- PtAl₂ [Fm3̄m], Re diffusing by the vacancy mechanism, on Al's site, paired with a vacancy of Al: r²SCAN (remark: not checked against measurements; a structure wasn't relaxed in its final electronic state) solute-vacancy binding energy (positive if they attract) 0.52 eV
- In-Zn-O in the amorphous phase (In:Zn at. ratio 5:1), O atom (bonded to 3 In; 3.50 Å from the defect) at an O vacancy holding one H (charge +1; as H on metal; the missing O was bonded to 3 In; nearest metals In at 2.1 Å, In at 2.3 Å, In at 2.4 Å, Zn at 3.1 Å and In at 3.8 Å): HSE06 on r²SCAN geometries (remark: such values missed their lab check; a learned potential made the glass) quadrupole coupling C_Q of ¹⁷O 3.23 MHz
- bare CoSi2(111), ending in a Si-Co-Si trilayer, ordered monolayer of the phosphonic acid C6H7O3P (R-PO(OH)2 → RPO3H* + ½ H2, R = phenyl), 3.28 molecules per nm², 2 per cell: optB88-vdW on rev-vdW-DF2 geometries (remark: not checked against measurements; noisy by about 0.05 eV) work function of the uncoated surface 5.31 eV
- the product complex of the gas-phase ligand exchange SiHCl2CH3 + Al(CH3)3 → SiCl2(CH3)2 + AlH(CH3)2, singlet: PBE0-D3(BJ)//ωB97X-D3(BJ) (remark: not checked against measurements) enthalpy at 298 K relative to the separated reactants -53.0 kJ/mol
- a 5-atom Pd cluster on monolayer MoTe2, lowest form found, unreacted with the surface: r²SCAN+rVV10 (remark: this method missed its lab check; rests on an intact structure that is metastable against reacting with the surface) energy to detach one atom as an isolated adatom 0.41 eV, energy to split into adsorbed clusters of 3 and 2 atoms 0.90 eV
- normally bonded Si-Si pair close to the interface in SiO₂-on-Si(001) model 3, 1.6 Å into the Si from interface 1, total charge 0, reaction: Si-Si + HCl → Si-Cl + H-Si: r²SCAN + transition-state theory with a kT/h prefactor (remark: one path at one site in one model; more than one step, with one saddle converged; not checked against measurements) log10 of the zero-point-corrected forward rate per second (at 125 °C) -3.6, log10 of the zero-point-corrected forward rate per second (at 400 °C) 3.4, log10 of the zero-point-corrected reverse rate per second (at 125 °C) 2.6, log10 of the zero-point-corrected reverse rate per second (at 400 °C) 7.0
- monoclinic (P21/c) ZrO2, clamped to the polar phase's (011) plane at +1% biaxial strain, in its own lowest orientation: DFT-LDA (remark: not checked against measurements) energy relative to the polar Pca21 film 75.6 meV per formula unit
- V_Ge near the SiO₂/Si₀.₇₅Ge₀.₂₅(110) interface with Si₀.₇₅Ge₀.₂₅ coherently strained to Si, 2.9 Å into the Si0.75Ge0.25 from interface 1, at a site bonded to 1 Ge + 3 Si: HSE (remark: one site in one model; shallow levels aren't counted) stable charge with the Fermi level at the VBM of Si0.75Ge0.25 0.00 e, stable charge with the Fermi level at the CBM of Si0.75Ge0.25 -2 e
- gaseous Co(NH2)(chd), name: amido(1,3-cyclohexadiene)cobalt: G0W0@ωB97X-D3(BJ)//ωB97X-D3(BJ) (remark: not checked against measurements; a ground state's spin is unsure) binding energy of occupied level 7 (counted from the highest, with levels of like energy grouped) 8.9 eV, binding energy of occupied level 8 (counted from the highest, with levels of like energy grouped) 9.0 eV, binding energy of occupied level 9 (counted from the highest, with levels of like energy grouped) 9.5 eV, binding energy of occupied level 10 (counted from the highest, with levels of like energy grouped) 9.7 eV, binding energy of occupied level 11 (counted from the highest, with levels of like energy grouped) 10.6 eV, binding energy of occupied level 12 (counted from the highest, with levels of like energy grouped) 11.0 eV
- Ni₃Si [Pm3̄m], Zn dissolved, rich limits set by the pure elements or spontaneous vacancies, ignoring other compounds: RPBE on r²SCAN geometries (remark: the same calculation in r2SCAN missed its lab check; this route is in doubt) equilibrium activation energy of diffusion by Ni vacancies, from its most stable site (Ni-rich) 3.04 eV, equilibrium activation energy of diffusion by Ni vacancies, from its most stable site (Si-rich) 1.62 eV
- 4H-SiC [P63mc], Ti on C's site, 4H polytype, hexagonal (h) C site, charge +1, 1 unpaired electron, Ti relaxed off the site, like an interstitial beside a vacancy, no free-carrier scattering, averaged over directions: HSE06 (partly with r²SCAN force constants) + T-matrix and Boltzmann transport (remark: the same calculation in r2SCAN missed its lab check on dopants that give free carriers; the defect's scattering is probably a little low; leaves out scattering by the defect's spin or reorientation; rough, as it's largely extrapolated to long waves; from a small supercell, whose images affect the defect strongly) lattice thermal conductivity at 300 K (1e21 defects/cm³) 68.1 W/(m K)
- amorphous In-Ga-Zn-O (In:Ga:Zn = 1:3:6), O atom (bonded to 4 Zn at 1.93 to 2.11 Å), defect-free, quenched sample 7: r²SCAN with semicore states (remark: such values missed their lab check; a learned potential made the glass) quadrupole coupling C_Q of ¹⁷O 1.47 MHz
- IM2 in H2O-driven scission of the Si–O bond of the SiO₂ model cluster Si(OSiH₃)F₂–OSiH₃ in water, 4 further explicit waters, in pure water, associative path; at this point: adduct: B3LYP-D4/C-PCM Si-O distance (bond to the leaving group) 1.661 Å
- Cl-covered monoclinic HfO₂(1̄11), 9.2 Cl atoms/nm², reaction Hf* + 4 Cl* + 3 Hacnac(g) → Hf vacancy + HfCl(acnac)3(g) + 3 HCl(g) (acnac = 4-iminopent-2-en-2-olate) at a top Hf atom (originally bonded to 4 O and 3 Cl), 1.31 nm² cell: r²SCAN+rVV10 (remark: this method missed its lab check on which materials etch; includes the strain of a crowded layer; may include a rearrangement of the surface) overall reaction energy per atom removed 1.11 eV
- fluorinated m-HfO₂(1̄11), F areal density 18.3 × 10¹⁴ cm⁻², reaction Hf* + 4 F* + 3 C2H6(g) → Hf vacancy + HfF(C2H5)3(g) + 3 HF(g) at a top Hf atom (originally bonded to 6 F; already out on the surface, 6.3 Å from its lattice site), in a rebuilt form of the surface, 1.31 nm² cell: rev-vdW-DF2//r²SCAN+rVV10 (remark: r2SCAN+rVV10 missed its lab check on which materials etch; the surface has many rebuilt forms, and lower ones may exist; the surface is metastable, as it has a lower form) overall reaction energy per atom removed 9.30 eV
- F on O's site in amorphous In-Zn oxide (In:Zn = 1:2), mean over sites, Fermi level at the conduction band minimum, against ½F2 and ½O2: HISS (remark: a learned potential made the glass; not checked against measurements; some sites trap no further electrons) formation energy (charge +1) -1.09 eV
- adsorbate-free cubic-phase TaN(100) with structural distortion, C atom (in C2H6N; bonded to 3 H and N; one of 2 alike) of reacted Sn(NMe2)4 (split into C6H18N3Sn (on Ta) and C2H6N (on Ta)), coverage 0.65 per nm²: RPBE ΔSCF on r²SCAN+rVV10 geometries (remark: its lab check passed, but had no case like this; the thin slab distorts; the surface is metastable, as it has a lower form; the slab is probably too thin, so it may be 0.4 eV off; other products may be lower) core-level C 1s binding energy (from the Fermi level, calibrated to one measured line) 285.93 eV
- CHOH adsorbed on Mo(110) precovered with 5.3 I per nm², 1.12 nm² cell: rev-vdW-DF2 (remark: this method missed its lab check on clean surfaces; an adsorbed state may be short-lived) change in adsorption energy from the clean surface (positive if weaker) 0.65 eV
- substitutional carbon on the silicon site in the vicinity of the polar-face 4H-SiC/SiO₂ interface, 4.9 Å into the amorphous SiO2 from interface 1, the Si face, (0001), of 4H-SiC against SiO2, at a site bonded to 4 O, Fermi level at the VBM of 4H-SiC, against graphite and Si: HSE (remark: one site in one model; not checked against measurements) formation energy (charge 0) 6.89 eV
- H interstitial defect in the vicinity of the orthorhombic Hf₀.₅Zr₀.₅O₂(100)/a-Al₂O₃ interface, 2.1 Å into the amorphous Al2O3 from interface 2, bonded to 1 O at charge +1, bonded to 1 Al at charge -1: TASK (remark: one site in one model; one charge is only metastable; the same calculation in HSE06 missed its lab check) transition level above valence band of orthorhombic Hf0.5Zr0.5O2 (+1/0) 5.42 eV
- anatase TiO2 (I41/amd) with W on 6.25% of the Ti sites (1.8×10²¹ cm⁻³), periodic array of neutral dopants, at the undoped r2SCAN lattice, no spin-orbit coupling: LAK on r²SCAN geometries (remark: not checked against measurements; the conduction band edge is ill-defined) shift on doping of the lowest level into which the conduction band edge splits (majority spin) -0.414 eV, spectral weight of the lowest level into which the conduction band edge splits (majority spin) 49 %, shift on doping of the second-lowest level into which the conduction band edge splits (majority spin) 0.153 eV, spectral weight of the second-lowest level into which the conduction band edge splits (majority spin) 47 %
- amorphous In-Ga-Zn-O (In:Ga:Zn = 10:1:1), In atom (bonded to 4 O; 3.67 Å from the defect) at an O vacancy with one H 3.1 Å away (charge -1; as H on metal; the missing O was bonded to 4 In; the metals nearest to the vacant site are In at 1.7 Å, In at 1.9 Å, In at 2.2 Å, In at 3.1 Å and In at 3.7 Å): LAK on r²SCAN geometries (remark: such values missed their lab check, which had only other elements; a learned potential made the glass; it may ionize in a larger cell; metals trap two of the electrons, and in HSE06 such forms are almost never as stable as charge +1) quadrupole coupling C_Q of ¹¹⁵In 103 MHz
- lone Al atom adsorbed on Cu(100) with both in-plane lattice constants expanded by 1.5%: transition-state theory on r²SCAN+rVV10 (remark: not checked against measurements; the prefactor is assumed, and may be tenfold off) rate per path of exchange with a surface atom (25 °C) 45 s⁻¹, rate per path of exchange with a surface atom (100 °C) 7900 s⁻¹, rate per path of exchange with a surface atom (250 °C) 2.8e+06 s⁻¹, rate per path of exchange with a surface atom (400 °C) 7.4e+07 s⁻¹
- Si, complex of substitutional Au and interstitial Li, charge +1, spin 3/2, about C3v symmetry, nucleus: Si with 4 Si at 2.34 to 2.40 Å and 1 Li at 2.45 Å, 4.02 Å from the atom with the most spin, mean of 3 alike: HSE (remark: the ground state is unsure) net spin on the atom (in its Voronoi cell) 0.044 electrons, net s spin on the atom (in its PAW sphere) 0.001 electrons, net p spin on the atom (in its PAW sphere) 0.015 electrons, net d spin on the atom (in its PAW sphere) 0.004 electrons
- bilayer of GaSe-type GaInSe2 (Se-Ga-In-Se from the bottom) on ZrSe2 sliding from AbC AccA to AbC BaaB stacking, sites lettered from the bottom, anions in capitals, strained to a common lattice: DFT-LDA (remark: not checked against measurements) peak interlayer shear stress (out of AbC AccA stacking) 426 MPa
- wurtzite GaN with 8.33% Zn and 8.33% Si on the cation sublattice, (0001) film at +2% biaxial strain, one quasi-random Ga40Zn4Si4N48 cell, uniform polarization reversal through the layered hexagonal structure: HSE06 on r²SCAN+rVV10 geometries calculated band gap (at the transition state) 2.82 eV
- gaseous CFClBr, name: bromochlorofluoromethyl radical: binary-encounter-Bethe (BEB) theory on Hartree-Fock orbitals with an ωB97M-V threshold (remark: this method missed its lab check) peak total electron-impact ionization cross section 9.04 Å²
- F interstitial near the amorphous SiO₂/amorphous InGaZnO₄ interface, 1.7 Å into the amorphous InGaZnO4 from interface 2, bonded to 1 Ga + 1 Zn at charge +1, bonded to 1 In + 1 Zn at charge -1, Fermi level at the VBM of amorphous InGaZnO4, against F2 molecules: r²SCAN (remark: one site in one model; includes a wider rearrangement of the stack; the defect moves or rebonds away from this site; not checked against measurements) formation energy (charge +1) -1.23 eV
- single Hf_Al defect in the first atomic layer of RuAl(110) (Al/Ru termination): rev-vdW-DF2 (remark: this method missed its lab check on pure metals) substitution energy (Hf taken from solid Hf, Al returned to solid Al) -0.55 eV, segregation energy (from the like site 4.2 Å deep, negative if this site is favored) -0.13 eV
- As-doped wurtzite AlN (8.33% anion substitution), stress-free, Al48N44As4 cell, lowest unconstrained path found for polarization reversal in 48 formula units: HSE06 on r²SCAN+rVV10 geometries (remark: not checked against measurements) switching barrier 81.7 meV per formula unit
- bulk InSb (F-43m) in which 3.12% of the antimony sites are occupied by tellurium (impurity density 4.5×10²⁰ cm⁻³), periodic array of neutral dopants, at the undoped r2SCAN+rVV10 lattice, no spin-orbit coupling: TASK on r²SCAN geometries (remark: the same calculation in HSE06 missed its lab check) calculated change in the band gap (undoped host with as many electrons in jellium) -0.009 eV
- SiH₄ on Si-terminated Mo₃Si(110) with 3.7 preadsorbed PF₃ per nm², 1.35 nm² cell: optB88-vdW//rev-vdW-DF2 (remark: the same calculation in rev-vdW-DF2 missed its lab check on clean surfaces; the layer rearranges into a higher form than its reference, and a lower one may exist) adsorption energy (negative if bound) -0.91 eV, change in adsorption energy from the clean surface (positive if weaker) 0.34 eV